TiHf4 [R-3m]; HSE; magnetic moment per atom: 0.80 μ_B/atom
YCo$_{2}$GeAs [Fmm2, orthorhombic]; r2SCAN+rVV10; magnetic moment per atom: 0.31 μ_B/atom
NaLiScMnSe$_{4}$ [P2/m, monoclinic]; r²SCAN; magnetic moment per atom: 0.50 μ_B/atom
InFeF$_{6}$ [P$\bar{1}$, triclinic]; PBEsol+U; magnetic moment per atom: 0.00 μ_B/atom